Simulation summary

## orthorhombic InZnAu5 [Cmcm]
G₀W₀@r2SCAN results
excited-electron lifetime at 2 eV from one-shot GW: 16.9 fs
electron inelastic mean free path λ at 2 eV in the G0W0 approximation: 15.1 nm
electron inelastic mean free path λ at 5 eV in the G0W0 approximation: 3.49 nm
quasihole lifetime at 2 eV from one-shot GW: 17.1 fs
G0W0 hole inelastic mean free path at 2 eV: 11.4 nm

## hexagonal Be2Mg [P6/mmm]
G₀W₀@r2SCAN results
excited-electron lifetime at 2 eV from one-shot GW: 8.5 fs
electron inelastic mean free path λ at 2 eV in the G0W0 approximation: 9.1 nm
electron inelastic mean free path λ at 5 eV in the G0W0 approximation: 2.1 nm
quasihole lifetime at 2 eV from one-shot GW: 5.4 fs
G0W0 hole inelastic mean free path at 2 eV: 5.4 nm

## orthorhombic AlHf3N [Cmcm], start: r²SCAN
G₀W₀@r2SCAN results
excited-electron lifetime at 2 eV from one-shot GW: 6.7 fs
electron inelastic mean free path λ at 2 eV in the G0W0 approximation: 2.4 nm
quasihole lifetime at 2 eV from one-shot GW: 4.4 fs
G0W0 hole inelastic mean free path at 2 eV: 1.1 nm
electron inelastic mean free path λ at 5 eV in the G0W0 approximation: 0.6 nm

## orthorhombic Y5Si2Bi2 [Cmce]
G₀W₀@r2SCAN results
excited-electron lifetime at 2 eV from one-shot GW: 4.5 fs
electron inelastic mean free path λ at 2 eV in the G0W0 approximation: 1.3 nm
electron inelastic mean free path λ at 5 eV in the G0W0 approximation: 0.3 nm
quasihole lifetime at 2 eV from one-shot GW: 7.6 fs
G0W0 hole inelastic mean free path at 2 eV: 1.3 nm

## A15 Nb3Al [Pm-3n]
G₀W₀@r2SCAN results
excited-electron lifetime at 2 eV from one-shot GW: 6.1 fs
electron inelastic mean free path λ at 2 eV in the G0W0 approximation: 3.7 nm
electron inelastic mean free path λ at 5 eV in the G0W0 approximation: 0.5 nm
quasihole lifetime at 2 eV from one-shot GW: 3.8 fs
G0W0 hole inelastic mean free path at 2 eV: 0.9 nm

## Zr2AlSi2 [P4/mbm], start: r²SCAN
G₀W₀@r2SCAN results
excited-electron lifetime at 2 eV from one-shot GW: 7.0 fs
electron inelastic mean free path λ at 2 eV in the G0W0 approximation: 3.2 nm
quasihole lifetime at 2 eV from one-shot GW: 6.7 fs
G0W0 hole inelastic mean free path at 2 eV: 2.8 nm
electron inelastic mean free path λ at 5 eV in the G0W0 approximation: 0.8 nm

## rhombohedral Al3Co4Ti [R-3m], start: r²SCAN
G₀W₀@r2SCAN results
excited-electron lifetime at 2 eV from one-shot GW: 7.5 fs
electron inelastic mean free path λ at 2 eV in the G0W0 approximation: 1.35 nm
quasihole lifetime at 2 eV from one-shot GW: 6.0 fs
G0W0 hole inelastic mean free path at 2 eV: 0.5 nm
electron inelastic mean free path λ at 5 eV in the G0W0 approximation: 1.2 nm

## WRh2Zn [Fm-3m]
G₀W₀@r2SCAN results
excited-electron lifetime at 2 eV from one-shot GW: 2.38 fs
electron inelastic mean free path λ at 2 eV in the G0W0 approximation: 1.5 nm
electron inelastic mean free path λ at 5 eV in the G0W0 approximation: 1.6 nm
quasihole lifetime at 2 eV from one-shot GW: 7.0 fs
G0W0 hole inelastic mean free path at 2 eV: 2.3 nm